| crystal | symmetry | case | theory | remark | result |
|---|---|---|---|---|---|
| Ta$_5$Mo$_4$Fe | No. 123 | - | DFT (PBEsol) | - | DOS within ~0.4 eV of E$_F$ 0.675 states/eV per atom; spin polarisation near the Fermi level 6.53 %; highest spin moment of any atom 0.942 μB |
| MnS$_2$O$_6$F$_2$ | No. 147 | neutral O monovacancy, 33-atom cell, μ$_i$ = μ$_i$(pure element) | DFT (r2SCAN) | doubtful: it includes the strain energy of another functional's geometry | formation enthalpy 2.59 eV |
| Ba$_3$Mg$_2$Zn | No. 123 | (1 0 1) face, slab thickness = 11.7 Å | DFT (PBEsol) | - | theoretical E$_{gap}$ 0.00 eV |
| Zr$_2$Ta$_3$WC$_6$ | No. 164 | neutral Zr monovacancy, 36-atom simulation cell | DFT (PBEsol) | - | DOS within ~0.4 eV of E$_F$ 0.264 states/eV per atom |
| BaMo$_3$Se$_3$ | No. 176 | (0001) face, slab thickness = 11.2 Å | DFT (r2SCAN) | - | DOS within ~0.2 eV of E$_F$ 0.507 states/eV per atom |
| V$_3$N$_2$ | No. 167 | (0001) face, slab thickness = 4.7 Å | PET-OMAD-S (machine-learned potential) | - | surface formation energy 2.81 J/m² |
| BaAu2Si | I41/amd | - | DFT (PBEsol) | - | lowest Γ-point phonon frequency excluding acoustic modes (imaginary reported as negative) 25.94 1/cm |
| Mg2TiIn3S8 | R-3m | neutral Mg vacancy, 28-atom cell | DFT (PBEsol) | - | DOS within ~0.4 eV of E$_F$ 0.044 states/eV per atom; total spin moment m$_s$ of the cell 0.000 μB; highest spin moment of any atom 0.000 μB |
| Y$_6$Pd$_3$In$_{23}$Sn | No. 10 | - | r²SCAN+SOC | - | DOS within ~0.4 eV of E$_F$ 0.353 states/eV per atom |
| NbW$_4$S$_8$Se$_2$ | No. 8 | atomically thin sheet, 2-layer-thick film | rVV10 | - | work function Φ 5.72 eV |
| Hf2NbSnS8 | P2/m | - | rVV10 | - | incompressibility 39 GPa |
| LaBiTe | No. 62 | (1 0 0) face, slab thickness = 16.0 Å | DFT (PBEsol) | - | surface formation energy 1.00 J/m² |